| Compound | Symmetry | Case | Functional | Remark | Result |
|---|---|---|---|---|---|
| gas-phase ion-pair formation e⁻ + FeCp(SiH3)(CO)2 → Fe(SiH3)(CO)2⁺ (rearranged) + Cp⁻ + e⁻ | - | - | B2GP-PLYP-D3(BJ)//ωB97X-D3(BJ) | not checked against measurements; the double hybrid and the other functionals disagree | minimum energy thermochemically required for the reaction at 0 K 11.08 eV |
| zinc-blende BN | - | Mg-Mg pair (MgB–MgB), lowest-energy structure taken separately for each charge | r2SCAN meta-GGA | not checked against measurements | V_rel (q = 0) 20.0 Å^3; minimum dE_f/dε over defect orientations for biaxial tensile strain in the (001) plane, charge state 0 -820 meV/%; (dE_f/dε_∥)_max over orientations, (001) biaxial strain, tension positive, q = 0 -669 meV/%; strain derivative of the defect formation energy for uniaxial stress along [110] (tensile strain positive), charge state 0, minimum over defect orientations -413 meV/%; dE_f/dε for uniaxial stress ∥ [110] (ε > 0 in tension, q = 0, max. over orientations) -262 meV/% |
| 4H-SiC | P6_3mc | P-Sc pair (PC–ScSi), lowest-energy structure taken separately for each charge | HSE06 hybrid DFT | not checked against measurements | lowest diagonal component of the elastic dipole tensor in its principal axes, for charge state +1 and a Fermi level at the valence band edge (positive if it swells the crystal) 15.5 eV; elastic dipole tensor, middle principal component, q = +1, E_F at VBM, positive if the defect expands the lattice 34.5 eV; P_1 in the +1 charge state for E_F = E_v (elastic dipole principal values ordered P_1 ≥ P_2 ≥ P_3, positive for dilatation of the crystal) 35.0 eV |
| tetragonal TiSrO3 | - | Ti-site Cr (CrTi), charge -1, spin 3/2, about C1 symmetry, nucleus: O with 1 Ti at 1.87 Å, 1 Cr at 1.98 Å and 3 Sr at 2.67 to 2.76 Å, 1.98 Å from the atom with the most spin, mean of 3 alike | PBEsol on HSE06 geometries | some of the distortion may be the host's own; its structure isn't quite that of the measured centre | ¹⁷O Fermi contact term 2.87 MHz; A_dip(¹⁷O) (A∥ = A_iso + 2A_dip) 0.83 MHz; ¹⁷O quadrupole coupling constant -1.67 MHz; atomic spin population (Voronoi partitioning) 0.021 electrons |
| ordered GeSe0.75S0.25 | P-1 | Li at an interstitial site (Li_i), ordered compound, μ_i set to the pure elements | HSE06 hybrid DFT | a lower state may be missing; not checked against measurements | midgap formation energy -0.79 eV; lowest-formation-energy charge state at midgap 1 e; E_form at the VBM (q = +1) -1.52 eV |
| amorphous Ga-Zn oxide (Ga:Zn = 1:5) | - | O atom (neighbours Zn at 1.94 Å (which has 4 O), Zn at 1.97 Å (4 O), Zn at 2.03 Å (4 O), Zn at 2.07 Å (5 O)), defect-free, quenched sample 4, 1 eV broadening, energy scale calibrated to ZnO's measured peak | r2SCAN with half a core hole | such values missed their lab check; a learned potential made the glass | rising-edge energy at 0.25 Mb in the O K-edge absorption spectrum 531.87 eV; E_centroid (O K-edge XAS, 528–548 eV) 538.74 eV; oxygen K-edge absorption peak energy (1st of 3 peaks) 535.2 eV; absorption peak position E_peak at the O K edge (peak 2 of 3) 537.7 eV; O K-edge XANES peak position (peak 3 of 3) 541.9 eV |
| gas-phase ligand exchange Ru(acac)2(CO)2 + SiH2I2 → Ru(acac)I(CO)2 + SiH2IOC(CH3)(CHC(CH3)(O)) | - | acac: acetylacetonate | transition-state theory with Eckart tunneling on r2SCAN-D4//ωB97X-D3(BJ) (ωB97X-V for some structures) | not checked against measurements | log10 of the high-pressure-limit rate constant (cm³ molecule⁻¹ s⁻¹) at 100 °C -26.7; log10 of the high-pressure-limit rate constant (cm³ molecule⁻¹ s⁻¹) at 200 °C -24.5; log10 of the high-pressure-limit rate constant (cm³ molecule⁻¹ s⁻¹) at 300 °C -23.0; log10 of the high-pressure-limit rate constant (cm³ molecule⁻¹ s⁻¹) at 400 °C -22.0 |
| hydroxyl-covered wurtzite-type ZnO(0001) bearing 5.6 bridge-bonded OH groups per square nanometer | - | surface Zn atom (bonded to 4 O; 1.4 Å below the adsorbate-free surface's top heavy atom) beside intact adsorbed ZnEt2, θ = 0.92 nm⁻² | r2SCAN ΔSCF on r2SCAN+rVV10 geometries | its lab check passed, but had no case like this; the slab has an unscreened polarization field; at best metastable, as a reacted form is lower; a bond of the surface opens | final-state term of ΔE_B(Zn 2p3/2) relative to the substrate peak 0.14 eV |
| reaction AlH3(N(CH3)3)* → AlH3* + N(CH3)3* on Al-terminated RuAl(100) precovered with 1.9 dmbd per nm² | - | 1.61 nm² cell, dmbd: 2,3-dimethylbutadiene | r2SCAN+rVV10//rev-vdW-DF2 | the same calculation in rev-vdW-DF2 missed its lab check on clean surfaces' barriers; only an estimate, as no saddle converged; the clean surface's cell may differ in width | transition-state destabilisation relative to the clean surface, both energies referenced to the gas (positive = less stable) 0.47 eV |
| amorphous indium gallium zinc oxide with an atomic ratio of In:Ga:Zn = 2:1:2 | - | O atom (bonded to 1 In, 1 Ga and 1 Zn; 2.99 Å from the defect) at two interstitial H from a split H2 (charge 0; as one H on metal and a hydroxyl; the metals nearest to either H are Zn at 1.6 Å, In at 2.7 Å, In at 2.8 Å, Zn at 2.8 Å and In at 3.1 Å) | r2SCAN meta-GGA | not checked against measurements; a learned potential made the glass; with the core hole its sign may differ | O 1s binding energy shift without final-state effects, relative to the O average in the defect-free film -0.34 eV; O 1s binding energy shift without final-state effects, relative to the same atom in the absence of the defect 0.20 eV |
| tetragonal ZrO2:Ba,Nb (P42/nmc, 6.25% Ba and 12.5% Nb relative to all cations) | - | stress-free, Zr26Nb4Ba2O64 SQS supercell, one configuration | r2SCAN+rVV10 | the tetragonal cell is distorted, and is tetragonal only on average | effective coordination number around Nb 5.2; d_mean(Nb), bond length 1.963 angstrom; effective coordination number around Zr 6.3; d_mean(Zr), bond length 2.141 angstrom; effective coordination number around Ba 7.8; d_mean(Ba), bond length 2.554 angstrom |
| Si-rich a-SiN:H with 13 at.% H (Si52N56H16 model) | - | reaction Si-N + HCl → Si-Cl + H-N of one molecule with one Si-N bond, mean of representative bonds, n = 3 | r2SCAN+rVV10 | barely checked against measurements; the glass is a bond-switching model; probably about 0.2 eV too low, to judge by coupled cluster on molecules; many such bonds gave no path; at some sites the attacked bond doesn't fully break; at some sites a higher saddle may lie on the way | relative TS energy ΔE_TS (w.r.t. the gas-phase reactant and guest-free glass) 1.79 eV; barrier height from the molecule's lowest-energy configuration adjacent to the bond 1.58 eV |
| GaN in the layered hexagonal phase constrained to stay flat, with As replacing 4.17% of the anions | - | Ga48N46As2 supercell, zero stress | r2SCAN meta-GGA | not checked against measurements | a-axis lattice parameter 3.322 angstrom; cell length c 4.910 angstrom |
| α-cristobalite SiO2(101) with a single-silanol surface concentration of 4.9 × 10¹⁴ cm⁻² | - | reaction O-SiHMe2* + H2O → O-SiMe2(OH)* + H2 (co-reactant's ligand exchange; following O-H* + SiH2Me2 → O-SiHMe2* + H2; the grafted Si is bonded to one O of the surface), slab area 1.63 nm² per cell | transition-state theory on HSE06-D3(BJ)//r2SCAN+rVV10 with a ωB97M-V cluster correction | r2SCAN+rVV10 missed its lab check on barriers | lg(k/s⁻¹) for passage over the barrier from the adsorbed state at 300 °C -3.5; lg(k/s⁻¹) for passage over the barrier from the adsorbed state at 400 °C -1.5 |
| GaN(10-10), clean surface | - | band of the C-H stretch of CH3 bonded to N (one mode per cell) at the reacting site after the step Hf(NMe2)4 → Hf(NMe2)3* + NMe2*, supercell cross-section 1.0 nm² | rev-vdW-DF2 | the product may have lower forms | average length of the bonds undergoing the stretching vibration 1.100 angstrom |
| m-HfO2 | - | Ca-vacancy pair (CaHf–VO), S = 1/2 center of charge +1 and roughly C1 symmetry, on the O site coordinated by 3 Hf at 2.08 Å on average | PBEsol on HSE06 geometries | this charge is never the stable one | combined contribution of all calcium atoms to the net spin magnetisation 0.00 electrons; combined contribution of all hafnium atoms to the net spin magnetisation -0.03 electrons; combined contribution of all oxygen atoms to the net spin magnetisation 1.03 electrons |